Computed values

HSE06 hybrid DFT predicts that the V_Si defect in zinc blende SiGe in F-43m (an ordered alloy, charge -3, spin 1/2, about C2v symmetry, nucleus: Ge with 4 Si at 2.41 to 2.43 Å, 4.18 Å from the atom with the most spin, mean of 2 alike) (remark: rough, as it's sensitive to the k-mesh; the isotropic part lacks core polarization) has an isotropic ⁷³Ge hyperfine coupling a of -11.5 MHz and an axial ⁷³Ge hyperfine coupling b (A∥ = a + 2b) of -1.72 MHz.